We ran r2SCAN meta-GGA on Pt3Pb2Se2 [Cmcm] and found that its imaginary dielectric function ε$_{2}$ (interband only) at 0.5 eV is 26, its imaginary dielectric function ε$_{2}$ (interband only) at 0.75 eV is 27, its imaginary dielectric function ε$_{2}$ (interband only) at 1 eV is 19, its imaginary dielectric function ε$_{2}$ (interband only) at 1.25 eV is 19, its imaginary dielectric function ε$_{2}$ (interband only) at 1.5 eV is 19 and its imaginary dielectric function ε$_{2}$ (interband only) at 2 eV is 19.
We ran r2SCAN meta-GGA on ScMg3Pd4 [P4/mmm] and found that its imaginary dielectric function ε$_{2}$ (interband only) at 0.5 eV is 121, its imaginary dielectric function ε$_{2}$ (interband only) at 0.75 eV is 51, its imaginary dielectric function ε$_{2}$ (interband only) at 1 eV is 23, its imaginary dielectric function ε$_{2}$ (interband only) at 1.25 eV is 16, its imaginary dielectric function ε$_{2}$ (interband only) at 1.5 eV is 12 and its imaginary dielectric function ε$_{2}$ (interband only) at 2 eV is 10.
When Ag$_{5}$AuZn$_{4}$ [#12] is calculated with r2SCAN meta-GGA, the imaginary dielectric function ε$_{2}$ (interband only) at 0.5 eV is 122, the imaginary dielectric function ε$_{2}$ (interband only) at 0.75 eV is 84, the imaginary dielectric function ε$_{2}$ (interband only) at 1 eV is 49, the imaginary dielectric function ε$_{2}$ (interband only) at 1.25 eV is 33, the imaginary dielectric function ε$_{2}$ (interband only) at 1.5 eV is 23 and the imaginary dielectric function ε$_{2}$ (interband only) at 2 eV is 15.
We ran r2SCAN meta-GGA on Na$_{5}$Sr$_{3}$ [#123] and found that its imaginary dielectric function ε$_{2}$ (interband only) at 0.5 eV is 45, its imaginary dielectric function ε$_{2}$ (interband only) at 0.75 eV is 25, its imaginary dielectric function ε$_{2}$ (interband only) at 1 eV is 12, its imaginary dielectric function ε$_{2}$ (interband only) at 1.25 eV is 8.8, its imaginary dielectric function ε$_{2}$ (interband only) at 1.5 eV is 4.5 and its imaginary dielectric function ε$_{2}$ (interband only) at 2 eV is 1.8.